Calculated properties

- a-InGaZnO4 (cooling rate 270 K/ps), O atom (bonded to 2 In, 1 Ga and 1 Zn; 2.85 Å from the defect) at an O vacancy (charge 0; the missing O was bonded to 2 In and 2 Zn; nearest metals Zn at 1.5 Å, Zn at 1.9 Å, In at 1.9 Å, In at 2.4 Å and Ga at 3.5 Å): LAK on r2SCAN geometries (remark: such values missed their lab check; a learned potential made the glass) quadrupole coupling C_Q of ¹⁷O -1.69 MHz
- dried a-SiO2 with strained, exposed Si sites and 1.4 free OH/nm², reaction PH2(tBu) → PH2* + tBu* (opening one of the surface's Si-O bonds; PH2(tBu) = (tert-butyl)phosphine), 1.45 nm² cell, gas at 10 Pa: transition-state theory on ωB97M-V//r2SCAN+rVV10 (remark: r2SCAN+rVV10 missed its lab check on sticking probabilities; one patch of a glass that a learned potential made; the product can fall back, so it assumes a further step that takes 1 s; the slab has a lower form; with estimated vibrations) log10 of the net rate per site in s⁻¹, ignoring competing reactions (150 °C) -12.0, log10 of the net rate per site in s⁻¹, ignoring competing reactions (250 °C) -9.6, log10 of the net rate per site in s⁻¹, ignoring competing reactions (350 °C) -8.1, log10 of the net rate per site in s⁻¹, ignoring competing reactions (450 °C) -7.6
- gas-phase reaction e + ZnF(OH) → OH⁺ + ZnF + 2e: r2SCAN-D4//ωB97X-D3(BJ) (remark: not checked against measurements) thermochemical threshold energy at 0 K 17.01 eV
- clean Ru(0001), reaction Ru(EtCp)(dmpd) → C14H19Ru* + H* (by C-H scission; Ru(EtCp)(dmpd) = (2,4-dimethylpentadienyl)(ethylcyclopentadienyl)ruthenium) at a full inhibitor layer of 3-hexyne (bound by hexyne → C6H9* + ½ H2; 3.2 per nm²), 1.57 nm² cell, gas at 10 Pa: transition-state theory on rev-vdW-DF2//r2SCAN+rVV10 (remark: not checked against measurements; a product has no bond to the surface, and might desorb; assumes that the H is carried off; with estimated vibrations) log10 of the net rate per site in s⁻¹, ignoring competing reactions (150 °C) -20.6, log10 of the net rate per site in s⁻¹, ignoring competing reactions (250 °C) -16.9, log10 of the net rate per site in s⁻¹, ignoring competing reactions (350 °C) -14.3
- baddeleyite-type HfO2, P_O, on the O site with 4 Hf neighbours at a mean 2.20 Å, net spin 1 μB at charge +4 and 0 μB at charge +3: DD-r2SCAN (remark: it has rearranged away from the named sites; one charge is never the lowest (negative U); such values missed their lab check) vertical emission energy if radiative (electron capture at charge +4) 3.39 eV, vertical photoionization energy (electron release from charge +3) 5.37 eV